Computed values

Q: What does r²SCAN give for an O atom (neighbours Ga at 1.80 Å (which has 4 O), Zn at 1.95 Å (4 O), In at 2.08 Å (3 O); 1.72 Å from the defect) at an O vacancy (charge 0; the missing O was bonded to 3 In and 1 Ga; nearest metals In at 2.2 Å, Ga at 2.2 Å, In at 2.4 Å, In at 2.8 Å and In at 3.0 Å) in reduced-density amorphous InGaZnO4 (ρ = 5.53 g cm⁻³) (remark: such values missed their lab check; a learned potential made the glass)?
A: The NQCC C_Q for ¹⁷O is 4.06 MHz and the asymmetry parameter η of the electric field gradient tensor is 0.57.